| crystal | system | functional | remark | Hf 4f7/2 BE (vs. E_vac of the adsorbate-free surface, one-point calibration to experiment) [eV] |
|---|---|---|---|---|
| bare (001) surface of monoclinic HfO2 | surface Hf atom (bonded to 6 O; 0.8 Å below the adsorbate-free surface's top heavy atom) beside intact adsorbed Si2H6, adsorbed at a surface density of 0.95 × 10¹⁴ per cm² | PBEsol ΔSCF on r²SCAN+rVV10 geometries | its lab check passed, but had no case like this; the surface is metastable, as it has a lower form; its calibration, in a metal, may not carry over; at best metastable, as a reacted form is lower; a bond of the surface opens; less sure for a transition metal in a compound | 21.85 |